Calculated properties

With r²SCAN+rVV10, we obtain for HfCuBa₂Se₅ in Cmc2₁, No. 36 a worst-axis ρ0λ of 290 ×10⁻¹⁶ Ω m².